With HSE06 on r2SCAN geometries, we obtain for an O atom (bonded to 1 In, 1 Ga and 1 Zn at 1.81 to 2.04 Å) in amorphous InGaZnO4 of low density (5.24 g/cm³) (defect-free, quenched sample 7) (remark: such values missed their lab check; a learned potential made the glass) a ¹⁷O quadrupole coupling C_Q (eQV_zz/h) of 5.96 MHz.